Simulation summary

* monoclinic ordered CdIn0.5Ga0.5GeN3 (space group P2_1): DD-r²SCANH with spin-orbit coupling calculated band gap 2.0 eV
* monoclinic GeTeS (space group P2_1/c): r²SCAN+rVV10 calculated band gap 1.3 eV